Relaxed structures from a DFT study of the etch step (*N)2(*NH)TiF + HCl(g) → (*N)2TiClF···*NH2 (HCl adding across the Ti-N back bond (to *NH); Ti in place of the reacting Si atom) on β-Si3N4(0001) with 6.0 NH2 and 6.0 NH per nm²

They can include metastable forms, forms that only their symmetry keeps from distorting, and reference structures, such as a clean host or a free molecule. Many lattices were held, and may come from another functional. Learned potentials proposed many of the starting structures, and made any amorphous part.

A slab (1 Cl, 1 F, 44 H, 68 N, 44 Si and 1 Ti atoms), relaxed in r2SCAN+rVV10 with the first 60 atoms held:
159
Lattice="13.1581 0 0 -6.5791 11.3953 0 0 0 25" pbc="T T F"
H 10.907 0.976 6
H 6.859 1.361 6
H 1.971 1.461 6
H 4.328 4.775 6
H 0.28 5.159 6
H 8.55 5.26 6
H -2.251 8.573 6
H 6.859 8.958 6
H 1.971 9.058 6
H 4.546 1.866 6.36
H -0.657 2.727 6.36
H 9.269 3.005 6.359
H -2.033 5.664 6.36
H 5.922 6.525 6.36
H 2.689 6.803 6.359
H 4.546 9.463 6.36
H -0.657 10.323 6.36
H -3.89 10.602 6.359
N 8.772 0 7.197
Si 10.487 0.212 7.197
Si 7.731 1.379 7.197
Si 1.52 2.207 7.197
N -0.203 2.392 7.197
N 4.609 2.426 7.197
N 8.752 2.779 7.197
N 2.193 3.798 7.197
Si 3.908 4.011 7.197
Si 1.152 5.177 7.197
Si 8.099 6.006 7.197
N -1.97 6.225 7.197
N 6.376 6.191 7.197
N 2.173 6.577 7.197
N -4.386 7.597 7.197
Si -2.672 7.809 7.197
Si 7.731 8.975 7.197
Si 1.52 9.804 7.197
N -0.203 9.989 7.197
N 4.609 10.023 7.197
N -4.406 10.375 7.197
N 4.386 0 8.649
N 10.985 1.02 8.649
N 1.97 1.372 8.649
N 6.783 1.406 8.649
Si 5.059 1.591 8.649
Si -1.152 2.42 8.649
Si 9.251 3.586 8.649
N -2.193 3.799 8.649
N 4.406 4.818 8.649
N 0.203 5.205 8.649
N 8.549 5.171 8.649
Si -1.52 5.389 8.649
Si 5.427 6.218 8.649
Si 2.672 7.384 8.649
N 4.386 7.597 8.649
N -2.173 8.617 8.649
N 1.97 8.969 8.649
N 6.782 9.003 8.649
Si 5.059 9.188 8.649
Si -1.152 10.017 8.649
Si -3.908 11.183 8.649
N 8.77 0.012 10.124
Si 10.494 0.207 10.112
Si 7.735 1.4 10.108
Si 1.509 2.211 10.095
N -0.217 2.397 10.109
N 4.615 2.409 10.103
N 8.756 2.803 10.105
N 2.195 3.804 10.136
Si 3.918 3.997 10.106
Si 1.164 5.19 10.09
Si 8.088 6.001 10.108
N -1.952 6.214 10.097
N 6.361 6.18 10.089
N 2.176 6.596 10.097
N 8.776 7.587 10.119
Si -2.667 7.798 10.102
Si 7.741 8.969 10.096
Si 1.509 9.817 10.096
N -0.215 9.985 10.092
N 4.618 10.016 10.089
N -4.377 10.351 10.079
N 1.998 1.34 11.478
Si 5.412 6.21 11.542
Si 2.676 7.436 11.539
N 1.952 8.991 11.55
N 6.807 9.015 11.547
Si 5.091 9.187 11.543
Si -3.892 11.163 11.525
N 10.986 0.999 11.574
N 6.791 1.434 11.57
Si 5.066 1.566 11.557
Si -1.164 2.397 11.577
Si 9.246 3.62 11.565
N -2.186 3.8 11.639
N 4.409 4.794 11.568
N 0.22 5.218 11.558
N 8.541 5.196 11.571
Si -1.513 5.382 11.553
N 4.388 7.601 11.617
N -2.162 8.588 11.561
Si -1.147 9.984 11.559
N -2.178 11.368 11.643
N 4.455 2.404 12.931
N 8.755 2.748 12.948
Si 1.215 5.188 12.945
N 6.404 6.244 12.912
N 2.184 6.581 12.941
N -0.146 9.994 12.945
N 4.582 10.038 12.917
N -4.461 10.398 12.949
Si 7.741 1.381 13.026
N -0.169 2.399 12.992
Si 8.089 6.038 13.045
N -1.996 6.246 12.953
Si -2.682 7.826 13.031
Si 7.719 8.984 13.029
Si 1.555 9.822 13.024
N 8.771 0.017 13.145
Si 10.49 0.2 13.057
Si 3.93 4.035 13.053
N -4.379 7.62 13.149
Ti 1.66 2.046 13.204
N 2.224 3.882 13.267
H 2.965 6.514 13.596
H 6.056 6.902 13.61
H 4.254 9.407 13.646
H -0.516 10.641 13.641
H 9.355 2.948 13.747
H -2.299 5.597 13.683
H -3.788 10.45 13.712
H 4.53 1.854 13.781
H -0.715 2.683 13.815
H -0.342 6.297 14.329
N 6.747 1.346 14.447
N -2.233 8.691 14.447
N 6.732 8.865 14.432
N 2.133 9.038 14.439
N 4.446 4.88 14.457
N 8.333 5.271 14.549
N 0.221 5.448 14.464
N 11.017 0.773 14.573
H 7.968 4.328 14.609
H 5.417 5.144 14.561
H -1.267 8.933 14.609
H 12.015 0.734 14.738
H 6.294 2.21 14.715
H 1.873 8.096 14.676
H 6.125 9.633 14.68
F 2.119 1.331 14.798
H -0.5 4.725 14.781
H 10.668 1.623 15.004
H 9.227 5.271 15.029
H 0.858 5.578 15.249
H 7.198 8.483 15.245
H 2.321 9.619 15.242
H 7.228 0.964 15.253
H 4.048 4.55 15.327
H -2.71 8.419 15.296
Cl -2.057 3.88 15.536

A slab (1 Cl, 1 F, 44 H, 68 N, 44 Si and 1 Ti atoms), relaxed in r2SCAN+rVV10 with the first 60 atoms held:
159
Lattice="13.1581 0 0 -6.5791 11.3953 0 0 0 25" pbc="T T F"
H 10.907 0.976 6
H 6.859 1.361 6
H 1.971 1.461 6
H 4.328 4.775 6
H 0.28 5.159 6
H 8.55 5.26 6
H -2.251 8.573 6
H 6.859 8.958 6
H 1.971 9.058 6
H 4.546 1.866 6.36
H -0.657 2.727 6.36
H 9.269 3.005 6.359
H -2.033 5.664 6.36
H 5.922 6.525 6.36
H 2.689 6.803 6.359
H 4.546 9.463 6.36
H -0.657 10.323 6.36
H -3.89 10.602 6.359
N 8.772 0 7.197
Si 10.487 0.212 7.197
Si 7.731 1.379 7.197
Si 1.52 2.207 7.197
N -0.203 2.392 7.197
N 4.609 2.426 7.197
N 8.752 2.779 7.197
N 2.193 3.798 7.197
Si 3.908 4.011 7.197
Si 1.152 5.177 7.197
Si 8.099 6.006 7.197
N -1.97 6.225 7.197
N 6.376 6.191 7.197
N 2.173 6.577 7.197
N -4.386 7.597 7.197
Si -2.672 7.809 7.197
Si 7.731 8.975 7.197
Si 1.52 9.804 7.197
N -0.203 9.989 7.197
N 4.609 10.023 7.197
N -4.406 10.375 7.197
N 4.386 0 8.649
N 10.985 1.02 8.649
N 1.97 1.372 8.649
N 6.783 1.406 8.649
Si 5.059 1.591 8.649
Si -1.152 2.42 8.649
Si 9.251 3.586 8.649
N -2.193 3.799 8.649
N 4.406 4.818 8.649
N 0.203 5.205 8.649
N 8.549 5.171 8.649
Si -1.52 5.389 8.649
Si 5.427 6.218 8.649
Si 2.672 7.384 8.649
N 4.386 7.597 8.649
N -2.173 8.617 8.649
N 1.97 8.969 8.649
N 6.782 9.003 8.649
Si 5.059 9.188 8.649
Si -1.152 10.017 8.649
Si -3.908 11.183 8.649
Si 10.493 0.196 10.102
Si 7.74 1.381 10.097
Si 1.52 2.2 10.131
N -0.215 2.393 10.102
N 4.621 2.419 10.092
N 8.759 2.788 10.096
N 2.197 3.795 10.131
Si 3.912 4.002 10.099
Si 1.163 5.18 10.101
Si 8.085 6.01 10.097
N -1.949 6.222 10.092
N 6.361 6.191 10.092
N 2.173 6.591 10.095
N -4.384 7.593 10.118
Si -2.666 7.804 10.104
Si 7.738 8.977 10.098
Si 1.502 9.804 10.1
N -0.222 9.988 10.097
N 4.621 10.011 10.095
N -4.394 10.373 10.093
N 2.198 11.392 10.118
N 6.801 1.393 11.545
Si 5.085 1.591 11.545
Si -1.202 2.418 11.516
Si 9.234 3.616 11.545
N 4.39 4.829 11.541
Si -1.498 5.396 11.548
Si 5.415 6.216 11.549
N 6.79 8.988 11.545
N 4.385 0.007 11.649
N 10.989 0.994 11.571
N 1.966 1.367 11.569
N 10.953 3.814 11.619
N 0.222 5.175 11.56
N 8.533 5.188 11.551
Si 2.661 7.405 11.553
N 4.38 7.6 11.646
N -2.187 8.61 11.558
N 1.948 8.975 11.552
Si 5.078 9.18 11.552
Si -1.172 10.006 11.559
Si -3.915 11.189 11.551
N 4.648 2.519 12.91
N 8.731 2.736 12.92
N 6.415 6.199 12.936
N -2.002 6.269 12.919
N 2.15 6.546 12.94
N -0.168 10.003 12.943
N 4.582 10.042 12.942
N -4.496 10.361 12.937
Si 10.454 0.191 13.033
Si 7.72 1.365 13.013
N -0.268 2.419 13.004
Si 3.936 4.061 13.019
Si 1.149 5.173 13.03
Si 8.113 6.021 13.012
Si -2.686 7.83 13.037
Si 7.701 8.956 13.021
Si 1.526 9.8 13.017
N 2.175 11.393 13.135
N 2.22 3.812 13.207
N -4.392 7.608 13.152
Ti 1.76 2.02 13.403
H -0.394 3.324 13.491
H -0.806 1.805 13.645
H 2.888 6.529 13.644
H 6.074 6.872 13.624
H 4.184 9.401 13.63
H -0.519 10.664 13.636
H 4.46 1.902 13.694
H -2.301 5.642 13.661
H 9.196 3.066 13.756
H -3.978 10.626 13.768
F 3.029 1.034 14.328
N 4.329 4.94 14.445
N 0.145 5.053 14.411
N 8.643 5.192 14.445
N 6.721 8.837 14.435
N 2.109 9.001 14.428
N 11.002 0.903 14.495
N 6.772 1.31 14.451
N -2.195 8.518 14.526
H 5.292 5.171 14.634
H 1.769 8.075 14.645
H -1.253 8.877 14.587
H 6.082 9.59 14.644
H 6.181 2.087 14.707
H -0.483 5.8 14.666
H 8.061 4.432 14.773
H 11.816 0.604 15.017
H 10.495 1.608 15.005
H -2.833 9.102 15.046
H 0.474 4.51 15.201
H 8.849 5.82 15.212
H 7.228 0.911 15.26
H 3.83 4.652 15.277
H 7.223 8.547 15.265
H 2.175 9.579 15.256
Cl 0.768 1.962 15.664

A slab (1 Cl, 1 F, 44 H, 68 N, 44 Si and 1 Ti atoms), relaxed in r2SCAN+rVV10 with the first 60 atoms held:
159
Lattice="13.1581 0 0 -6.5791 11.3953 0 0 0 22.5" pbc="T T F"
H 10.907 0.976 6
H 6.859 1.361 6
H 1.971 1.461 6
H 4.328 4.775 6
H 0.28 5.159 6
H 8.55 5.26 6
H -2.251 8.573 6
H 6.859 8.958 6
H 1.971 9.058 6
H 4.546 1.866 6.36
H -0.657 2.727 6.36
H 9.269 3.005 6.359
H -2.033 5.664 6.36
H 5.922 6.525 6.36
H 2.689 6.803 6.359
H 4.546 9.463 6.36
H -0.657 10.323 6.36
H -3.89 10.602 6.359
N 8.772 0 7.197
Si 10.487 0.212 7.197
Si 7.731 1.379 7.197
Si 1.52 2.207 7.197
N -0.203 2.392 7.197
N 4.609 2.426 7.197
N 8.752 2.779 7.197
N 2.193 3.798 7.197
Si 3.908 4.011 7.197
Si 1.152 5.177 7.197
Si 8.099 6.006 7.197
N -1.97 6.225 7.197
N 6.376 6.191 7.197
N 2.173 6.577 7.197
N -4.386 7.597 7.197
Si -2.672 7.809 7.197
Si 7.731 8.975 7.197
Si 1.52 9.804 7.197
N -0.203 9.989 7.197
N 4.609 10.023 7.197
N -4.406 10.375 7.197
N 4.386 0 8.649
N 10.985 1.02 8.649
N 1.97 1.372 8.649
N 6.783 1.406 8.649
Si 5.059 1.591 8.649
Si -1.152 2.42 8.649
Si 9.251 3.586 8.649
N -2.193 3.799 8.649
N 4.406 4.818 8.649
N 0.203 5.205 8.649
N 8.549 5.171 8.649
Si -1.52 5.389 8.649
Si 5.427 6.218 8.649
Si 2.672 7.384 8.649
N 4.386 7.597 8.649
N -2.173 8.617 8.649
N 1.97 8.969 8.649
N 6.782 9.003 8.649
Si 5.059 9.188 8.649
Si -1.152 10.017 8.649
Si -3.908 11.183 8.649
N 8.772 0.012 10.138
Si 10.493 0.206 10.095
Si 7.729 1.402 10.11
Si 1.512 2.215 10.091
N -0.216 2.396 10.103
N 4.607 2.41 10.098
N 8.764 2.796 10.106
N 2.194 3.806 10.133
Si 3.913 4.001 10.105
Si 1.159 5.194 10.106
Si 8.087 5.998 10.108
N -1.958 6.213 10.092
N 6.36 6.185 10.095
N 2.181 6.597 10.1
N 8.771 7.585 10.124
Si -2.669 7.795 10.099
Si 7.736 8.967 10.096
Si 1.509 9.812 10.1
N -0.213 9.987 10.091
N 4.614 10.014 10.094
N -4.382 10.345 10.073
N 1.983 1.325 11.467
Si 5.046 1.563 11.549
N -2.171 8.599 11.549
Si -3.901 11.156 11.518
N 11.003 1.01 11.559
N 6.773 1.427 11.563
Si -1.139 2.424 11.577
Si 9.258 3.613 11.568
N 4.417 4.793 11.566
N 0.221 5.228 11.564
N 8.544 5.184 11.566
Si -1.501 5.4 11.559
Si 5.422 6.204 11.559
Si 2.667 7.416 11.557
N 4.388 7.596 11.645
N 1.956 8.99 11.559
N 6.795 9.026 11.552
Si 5.08 9.179 11.55
Si -1.157 9.99 11.551
N -2.19 11.367 11.628
N -2.177 3.808 11.651
N 4.39 2.388 12.917
N 8.762 2.719 12.928
N 6.43 6.222 12.931
N -2.013 6.267 12.936
N -0.167 10.008 12.941
N 4.546 10.041 12.937
N -4.46 10.396 12.947
Si 10.422 0.192 12.951
Si 7.701 1.389 13.032
N -0.166 2.397 13.009
Si 3.906 4.042 13.043
Si 1.135 5.213 13.038
Si 8.125 6.027 13.034
N 2.159 6.58 12.955
Si -2.68 7.84 13.023
Si 7.72 8.986 13.023
Si 1.52 9.802 13.03
N 8.746 0.01 13.175
Ti 1.727 2.067 13.19
N 2.207 3.89 13.225
N -4.384 7.63 13.153
H -0.393 3.209 13.605
H -2.435 5.633 13.618
H 2.914 6.535 13.64
H 6.083 6.884 13.626
H 4.102 9.401 13.6
H -0.537 10.649 13.643
H -3.766 10.433 13.694
H 4.53 1.862 13.775
H 9.214 2.955 13.812
H 11.965 1.473 14.171
N 6.692 1.369 14.432
N 0.126 5.098 14.427
N -2.251 8.733 14.429
N 6.718 8.865 14.421
N 2.106 9.014 14.447
N 11.098 0.962 14.455
N 4.446 4.856 14.45
N 8.691 5.276 14.459
H 6.241 2.263 14.605
H 5.426 5.081 14.553
H -0.58 5.801 14.586
H 1.796 8.067 14.62
H -1.275 8.902 14.625
H 6.051 9.603 14.586
F 2.157 1.338 14.79
H 8.475 4.359 14.832
H 10.44 1.609 15.02
H 11.364 0.234 15.115
H 7.285 1.217 15.25
H 8.925 5.895 15.222
H 4.03 4.549 15.319
H 0.594 4.827 15.282
H -2.759 8.491 15.269
H 7.21 8.62 15.27
H 2.048 9.578 15.286
Cl 9.266 2.523 16.196

A slab (1 Cl, 1 F, 44 H, 68 N, 44 Si and 1 Ti atoms), relaxed in r2SCAN+rVV10 with the first 60 atoms held:
159
Lattice="13.1581 0 0 -6.5791 11.3953 0 0 0 22.5" pbc="T T F"
H 10.907 0.976 6
H 6.859 1.361 6
H 1.971 1.461 6
H 4.328 4.775 6
H 0.28 5.159 6
H 8.55 5.26 6
H -2.251 8.573 6
H 6.859 8.958 6
H 1.971 9.058 6
H 4.546 1.866 6.36
H -0.657 2.727 6.36
H 9.269 3.005 6.359
H -2.033 5.664 6.36
H 5.922 6.525 6.36
H 2.689 6.803 6.359
H 4.546 9.463 6.36
H -0.657 10.323 6.36
H -3.89 10.602 6.359
N 8.772 0 7.197
Si 10.487 0.212 7.197
Si 7.731 1.379 7.197
Si 1.52 2.207 7.197
N -0.203 2.392 7.197
N 4.609 2.426 7.197
N 8.752 2.779 7.197
N 2.193 3.798 7.197
Si 3.908 4.011 7.197
Si 1.152 5.177 7.197
Si 8.099 6.006 7.197
N -1.97 6.225 7.197
N 6.376 6.191 7.197
N 2.173 6.577 7.197
N -4.386 7.597 7.197
Si -2.672 7.809 7.197
Si 7.731 8.975 7.197
Si 1.52 9.804 7.197
N -0.203 9.989 7.197
N 4.609 10.023 7.197
N -4.406 10.375 7.197
N 4.386 0 8.649
N 10.985 1.02 8.649
N 1.97 1.372 8.649
N 6.783 1.406 8.649
Si 5.059 1.591 8.649
Si -1.152 2.42 8.649
Si 9.251 3.586 8.649
N -2.193 3.799 8.649
N 4.406 4.818 8.649
N 0.203 5.205 8.649
N 8.549 5.171 8.649
Si -1.52 5.389 8.649
Si 5.427 6.218 8.649
Si 2.672 7.384 8.649
N 4.386 7.597 8.649
N -2.173 8.617 8.649
N 1.97 8.969 8.649
N 6.782 9.003 8.649
Si 5.059 9.188 8.649
Si -1.152 10.017 8.649
Si -3.908 11.183 8.649
Si 10.493 0.196 10.102
Si 7.74 1.381 10.096
Si 1.52 2.2 10.131
N -0.216 2.393 10.102
N 4.62 2.419 10.092
N 8.759 2.788 10.095
N 2.197 3.795 10.131
Si 3.912 4.002 10.098
Si 1.163 5.18 10.1
Si 8.085 6.011 10.097
N -1.949 6.222 10.092
N 6.36 6.191 10.092
N 2.173 6.591 10.095
N -4.384 7.593 10.116
Si -2.666 7.804 10.103
Si 7.738 8.977 10.098
Si 1.502 9.804 10.1
N -0.222 9.988 10.097
N 4.621 10.011 10.095
N -4.394 10.374 10.094
N 2.198 11.392 10.117
N 6.801 1.393 11.544
Si 5.086 1.591 11.545
Si -1.203 2.417 11.515
Si 9.233 3.616 11.545
N 4.39 4.828 11.541
Si -1.499 5.395 11.548
Si 5.415 6.216 11.549
N 6.791 8.987 11.545
N 10.989 0.994 11.572
N 1.966 1.367 11.569
N 10.952 3.814 11.619
N 0.222 5.174 11.56
N 8.533 5.188 11.551
Si 2.662 7.405 11.554
N 4.38 7.6 11.647
N -2.187 8.61 11.558
N 1.949 8.976 11.552
Si 5.079 9.179 11.551
Si -1.171 10.006 11.559
Si -3.915 11.189 11.551
N 4.385 0.006 11.65
N 4.65 2.519 12.909
N 8.729 2.737 12.919
N 6.415 6.199 12.935
N -2.002 6.268 12.919
N 2.15 6.544 12.94
N -0.167 10.002 12.943
N 4.586 10.042 12.94
N -4.497 10.363 12.938
Si 10.455 0.189 13.035
Si 7.72 1.363 13.012
N -0.27 2.421 13.004
Si 3.936 4.059 13.018
Si 1.15 5.172 13.03
Si 8.113 6.021 13.012
Si -2.685 7.83 13.037
Si 7.702 8.956 13.022
Si 1.527 9.799 13.018
N 2.176 11.393 13.136
N 2.22 3.809 13.208
N -4.391 7.608 13.152
Ti 1.759 2.017 13.403
H -0.392 3.329 13.487
H -0.811 1.814 13.647
H 2.888 6.529 13.645
H 6.072 6.87 13.625
H 4.198 9.402 13.634
H -0.518 10.663 13.636
H 4.457 1.901 13.692
H -2.308 5.641 13.659
H 9.215 3.048 13.75
H -3.975 10.623 13.768
F 3.031 1.038 14.33
N 4.329 4.94 14.443
N 0.145 5.05 14.409
N 8.647 5.193 14.443
N 6.722 8.836 14.436
N 2.11 9 14.428
N 10.991 0.898 14.502
N 6.772 1.308 14.45
N -2.195 8.519 14.526
H 5.294 5.168 14.632
H 1.768 8.076 14.649
H -1.254 8.88 14.589
H 6.179 2.084 14.706
H -0.486 5.795 14.663
H 6.097 9.598 14.658
H 8.077 4.421 14.764
H 11.825 0.634 15.013
H 10.458 1.576 15.022
H -2.835 9.097 15.05
H 0.475 4.511 15.201
H 8.845 5.818 15.215
H 7.227 0.908 15.259
H 3.831 4.651 15.276
H 7.224 8.53 15.26
H 2.184 9.579 15.254
Cl 0.761 1.942 15.662
